{"formula": "beta-InSe", "sg": "P63/mmc", "case": "Pb substituting for In, 1 in 16", "xc": "HSE03", "remark": "doubtful", "total spin moment ms of the cell [μ_B]": 0.493, "maximum local spin moment [μ_B]": 0.089}